We ran PBE0-D3(BJ)//ωB97X-D3(BJ) on the gas-phase dissociative electron attachment e⁻ + Ti(NEt2)4 → Ti(NEt2)3 + NEt2⁻ (remark: not checked against measurements) and found that its thermochemical reaction threshold ΔE(0 K) is 2.59 eV.

We ran r2SCAN-D4//ωB97X-D3(BJ) on the gas-phase dissociative ionization e⁻ + Hf(NHtBu)(OMe)3 → Hf(OMe)3 + NHtBu⁺ (rearranged) + 2 e⁻ (remark: not checked against measurements) and found that its thermochemical reaction threshold ΔE(0 K) is 9.10 eV.

When the gas-phase dissociative electron attachment e⁻ + As(NEtMe)2(OH) → As(NEtMe)(OH) + NEtMe⁻ is calculated with r2SCAN-D4//ωB97X-D3(BJ) (remark: not checked against measurements), the thermochemical reaction threshold ΔE(0 K) is 1.79 eV.

When the gas-phase dissociative ionization e⁻ + Ru(NMe2)2 → Ru(NMe2) + NMe2⁺ (rearranged) + 2 e⁻ is calculated with ωB97M-V//ωB97X-D3(BJ) (remark: not checked against measurements), the thermochemical reaction threshold ΔE(0 K) is 8.54 eV.

When the gas-phase dissociative electron attachment e⁻ + Sn(MeCp)2 → Sn(MeCp) + MeCp⁻ is calculated with ωB97M-V//ωB97X-D3(BJ) (remark: not checked against measurements), the thermochemical reaction threshold ΔE(0 K) is 1.07 eV.

When the gas-phase ion-pair formation e⁻ + Ni(MeCp)(OH) → Ni(OH)⁺ + MeCp⁻ + e⁻ is calculated with CCSD(T)//ωB97X-D3(BJ) (remark: not checked against measurements), the thermochemical reaction threshold ΔE(0 K) is 10.59 eV.

When the gas-phase dissociative ionization e⁻ + SbMe2(tBu) → SbMe(tBu) + CH3⁺ + 2 e⁻ is calculated with ωB97M-V//ωB97X-D3(BJ) (remark: not checked against measurements), the thermochemical reaction threshold ΔE(0 K) is 12.27 eV.

We ran CCSD(T)//ωB97X-D3(BJ) on the gas-phase dissociative ionization e⁻ + S(OEt)2 → S(OEt) + OEt⁺ (rearranged) + 2 e⁻ (remark: not checked against measurements) and found that its thermochemical reaction threshold ΔE(0 K) is 9.07 eV.

We ran ωB97M-V//ωB97X-D3(BJ) on the gas-phase dissociative ionization e⁻ + Pd(OH)(Me-amd) → Pd(Me-amd)⁺ + OH + 2 e⁻ (Me-amd: N,N'-dimethylacetamidinato) (remark: not checked against measurements) and found that its thermochemical reaction threshold ΔE(0 K) is 9.50 eV.

When the gas-phase ion-pair formation e⁻ + Zr(OMe)4(SMe2) → Zr(OMe)3(SMe2)⁺ + OCH3⁻ + e⁻ is calculated with PBE0-D3(BJ)//ωB97X-D3(BJ) (remark: not checked against measurements), the thermochemical reaction threshold ΔE(0 K) is 7.55 eV.

When the gas-phase dissociative ionization e⁻ + Zr(OMe)3(SMe) → Zr(OMe)3 + SMe⁺ (rearranged) + 2 e⁻ is calculated with ωB97M-V//ωB97X-D3(BJ) (remark: not checked against measurements), the thermochemical reaction threshold ΔE(0 K) is 11.48 eV.

We ran B2GP-PLYP-D3(BJ)//ωB97X-D3(BJ) on the gas-phase dissociative electron attachment e⁻ + Pt(CO)2(NMe3) → Pt(CO)2⁻ + NMe3 (remark: not checked against measurements) and found that its thermochemical reaction threshold ΔE(0 K) is -0.11 eV.

We ran B2GP-PLYP-D3(BJ)//ωB97X-D3(BJ) on the gas-phase dissociative ionization e⁻ + Co(CO)2(NO)(SMe2) → Co(CO)(NO)(SMe2) + CO⁺ + 2 e⁻ (remark: not checked against measurements) and found that its thermochemical reaction threshold ΔE(0 K) is 15.42 eV.

When the gas-phase ion-pair formation e⁻ + SiCl3(OtBu) → SiCl2(OtBu)⁺ + Cl⁻ + e⁻ is calculated with CCSD(T)//ωB97X-D3(BJ) (remark: not checked against measurements), the thermochemical reaction threshold ΔE(0 K) is 8.21 eV.

When the gas-phase dissociative electron attachment e⁻ + ScCp2Br → ScCp2 + Br⁻ is calculated with B2GP-PLYP-D3(BJ)//ωB97X-D3(BJ) (remark: not checked against measurements), the thermochemical reaction threshold ΔE(0 K) is 1.33 eV.

When the gas-phase ion-pair formation e⁻ + Co(NH2)(cod) → Co(cod)⁺ + NH2⁻ + e⁻ (cod: 1,5-cyclooctadiene) is calculated with r2SCAN-D4//ωB97X-D3(BJ) (remark: not checked against measurements), the thermochemical reaction threshold ΔE(0 K) is 8.16 eV.

When the gas-phase dissociative ionization e⁻ + MgCl(NEt2) → MgCl + NEt2⁺ (rearranged) + 2 e⁻ is calculated with CCSD(T)//ωB97X-D3(BJ) (remark: not checked against measurements), the thermochemical reaction threshold ΔE(0 K) is 8.24 eV.

When the gas-phase ion-pair formation e⁻ + InCp3 → InCp2⁺ (rearranged) + Cp⁻ + e⁻ is calculated with ωB97M-V//ωB97X-D3(BJ) (remark: not checked against measurements), the thermochemical reaction threshold ΔE(0 K) is 6.46 eV.

We ran B2GP-PLYP-D3(BJ)//ωB97X-D3(BJ) on the gas-phase dissociative ionization e⁻ + MnCp(CO)(PH3) → MnCp(CO)⁺ + PH3 + 2 e⁻ (remark: not checked against measurements; a ground state's spin is unsure; spin-contaminated) and found that its thermochemical reaction threshold ΔE(0 K) is 6.64 eV.

When the gas-phase ion-pair formation e⁻ + Nb(O)HEt2 → Nb(O)HEt⁻ (rearranged) + C2H5⁺ + e⁻ is calculated with PBE0-D3(BJ)//ωB97X-D3(BJ) (remark: not checked against measurements), the thermochemical reaction threshold ΔE(0 K) is 9.92 eV.

When the gas-phase dissociative ionization e⁻ + ZrH(vinyl)3 → Zr(vinyl)3 + H⁺ + 2 e⁻ is calculated with PBE0-D3(BJ)//ωB97X-D3(BJ) (remark: not checked against measurements), the thermochemical reaction threshold ΔE(0 K) is 16.52 eV.

When the gas-phase ion-pair formation e⁻ + GeCl2(OEt) → GeCl(OEt)⁺ + Cl⁻ + e⁻ is calculated with CCSD(T)//ωB97X-D3(BJ) (remark: not checked against measurements), the thermochemical reaction threshold ΔE(0 K) is 7.85 eV.

When the gas-phase ion-pair formation e⁻ + TeH(OtBu) → TeH⁻ + OtBu⁺ (rearranged) + e⁻ is calculated with B2GP-PLYP-D3(BJ)//ωB97X-D3(BJ) (remark: not checked against measurements), the thermochemical reaction threshold ΔE(0 K) is 6.00 eV.

We ran r2SCAN-D4//ωB97X-D3(BJ) on the gas-phase dissociative electron attachment e⁻ + VH(OEt)3 → VH(OEt)2 + OEt⁻ (remark: not checked against measurements) and found that its thermochemical reaction threshold ΔE(0 K) is 2.01 eV.